DFT results

crystal; symmetry; theory; result
NaTlHg₂Cl₈; P-1, triclinic; r2SCAN+rVV10; occupied Cl 3p band center relative to the valence band maximum -1.49 eV
HfVSn₄; I4/mcm, tetragonal; r2SCAN; "hafnium 5d density of states at the Fermi energy per eV per hafnium atom 0.63; vanadium 3d density of states at the Fermi energy per eV per vanadium atom 0.80; tin 5s density of states at the Fermi energy per eV per tin atom 0.028; tin 5p density of states at the Fermi energy per eV per tin atom 0.22"
Sr₂Eu₂Sb₂O; I4/mmm, tetragonal; r2SCAN+rVV10; theoretical energy gap 0.00 eV
NiCu₅Ga₂; Pbam, orthorhombic; r2SCAN; "nickel 3d density of states at the Fermi energy per eV per nickel atom 0.68; copper 3d density of states at the Fermi energy per eV per copper atom 0.11; gallium 4s density of states at the Fermi energy per eV per gallium atom 0.062; gallium 4p density of states at the Fermi energy per eV per gallium atom 0.49"
Ca2CuGe3; Pmm2; r2SCAN; ρλ product along the least favorable axis 34.8 ×10⁻¹⁶ Ω m²
PrPdI; P-3m1, trigonal; r2SCAN+rVV10; "conduction-band density-of-states effective mass 5.1 m0; effective density of states at the conduction band edge at 300 K 2.9e+20 per cm³; energy offset of the second conduction band from the first 0.25 eV; valence-band hole effective mass 1.2 m0; hole DOS mass m_dh 1.9 m0; hole effective density of states (Nv) at 300 K 6.8e+19 per cm³"
BaLaAgTeS₂; Cmcm, orthorhombic; HSE06; theoretical energy gap 1.89 eV
Cu₄Al; P2₁/m, monoclinic; r2SCAN; "color coordinate L* 89; redness (a*) 4; CIELAB yellow-blue coordinate b* 17; C* value in CIELAB color space 17"
wurtzite magnesium selenide; P6₃mc, hexagonal; r2SCAN+rVV10; "average net Bader charge per Mg atom 1.65 e; average net Bader charge per Se atom -1.65 e"
Y3Ga4Ge2; P-62m; r2SCAN; ρλ product along the least favorable axis 38.7 ×10⁻¹⁶ Ω m²
K₂Ni(CO₃)(PO₄); P2₁/m, monoclinic; r2SCAN+U; "ΔE_hull 62 meV per atom; calculated density 2.79 g/cm3"
Sr₂CaP₂; Ibam, orthorhombic; r2SCAN+rVV10; "44 component of the elastic stiffness tensor in Voigt notation 21.2 GPa; 55 component of the elastic stiffness tensor in Voigt notation 20.8 GPa; 66 component of the elastic stiffness tensor in Voigt notation 21.4 GPa"
TaW2Si6; C222; r2SCAN; "11 component of the elastic stiffness tensor in Voigt notation 424 GPa; 12 component of the elastic stiffness tensor in Voigt notation 80.0 GPa; 13 component of the elastic stiffness tensor in Voigt notation 126 GPa; 22 component of the elastic stiffness tensor in Voigt notation 450 GPa; 23 component of the elastic stiffness tensor in Voigt notation 116 GPa; 33 component of the elastic stiffness tensor in Voigt notation 493 GPa"
CoNb₂Se₄S₂; C2/m, monoclinic; r2SCAN+rVV10; "cobalt 3d density of states at the Fermi energy per eV per cobalt atom 0.31; niobium 4d density of states at the Fermi energy per eV per niobium atom 0.12; selenium 4p density of states at the Fermi energy per eV per selenium atom 0.079; sulfur 3p density of states at the Fermi energy per eV per sulfur atom 0.052"
barium molybdate; I4₁/amd, tetragonal; r2SCAN; "11 component of the elastic stiffness tensor in Voigt notation 100 GPa; 12 component of the elastic stiffness tensor in Voigt notation 19.0 GPa; 13 component of the elastic stiffness tensor in Voigt notation 34.8 GPa; 33 component of the elastic stiffness tensor in Voigt notation 140 GPa; 44 component of the elastic stiffness tensor in Voigt notation 15.0 GPa; 66 component of the elastic stiffness tensor in Voigt notation 0.8 GPa"
Ba2AuZn5; Cmcm; r2SCAN; cell volume per atom 23.6 Å³ per atom